First-principles data

r²SCAN+rVV10 run on CoC6O2N6H8 [C2/m] finished: highest mode slope = -50.4 cm-1/GPa, highest mode Gruneisen parameter = -0.33, least Gruneisen parameter of modes from 50 cm-1 = -2.7, bulk modulus = 22 GPa
r²SCAN+rVV10 and r²SCAN run on Sr2CaP4 [Fdd2] finished: strongest Raman line = 350 cm-1, strongest Raman line percent of area = 18, strongest Raman line efficiency = 2500 ×10⁻⁹ per cm per sr, total Raman efficiency = 14000 ×10⁻⁹ per cm per sr, mean electronic permittivity = 8.52
r2SCAN run on BaIn2(P2O7)2 [C2/c] finished: rms displacement along one axis at 0 K (Ba) = 0.046 Å, rms displacement along one axis at 0 K (In) = 0.034 Å, rms displacement along one axis at 0 K (P) = 0.041 Å, rms displacement along one axis at 0 K (O) = 0.060 Å
r²SCAN+U run on MnGeTeO6 [P312], 300 K finished: lattice thermal conductivity within one 100 nm grain (a) = 8.4 W/(m K), lattice thermal conductivity within one 100 nm grain (b) = 8.4 W/(m K), lattice thermal conductivity within one 100 nm grain (c) = 3.9 W/(m K)
r²SCAN+SOC run on BaS4O13 [C2/c], hole carriers (remark: The holes are so heavy that they may hop rather than move in bands, which the calculation assumes) finished: Seebeck coefficient at 300 K (doping 1e+18 per cm³) = 779 μV/K, Seebeck coefficient at 300 K (doping 1e+19 per cm³) = 581 μV/K, Seebeck coefficient at 300 K (doping 1e+20 per cm³) = 382 μV/K, Seebeck coefficient at 300 K (doping 1e+21 per cm³) = 180 μV/K
r2SCAN run on δ-BIBO finished: rms displacement at 298 K (Bi, a) = 0.077 Å, rms displacement at 298 K (Bi, b) = 0.069 Å, rms displacement at 298 K (Bi, c) = 0.076 Å, rms displacement at 298 K (B, a) = 0.060 Å, rms displacement at 298 K (B, b) = 0.061 Å, rms displacement at 298 K (B, c) = 0.059 Å
HSE06+SOC run on Rh2(SO4)3 (dirhodium trisulfate) [R-3], hole carriers (remark: The holes are so heavy that they may hop rather than move in bands, which the calculation assumes) finished: Seebeck coefficient at 300 K (doping 1e+18 per cm³) = 768 μV/K, Seebeck coefficient at 300 K (doping 1e+19 per cm³) = 569 μV/K, Seebeck coefficient at 300 K (doping 1e+20 per cm³) = 371 μV/K, Seebeck coefficient at 300 K (doping 1e+21 per cm³) = 171 μV/K
r²SCAN+rVV10 run on CaCl2-type calcium dibromide [Pnnm] finished: rms displacement along one axis at 298 K (Ca) = 0.138 Å, rms displacement along one axis at 298 K (Br) = 0.160 Å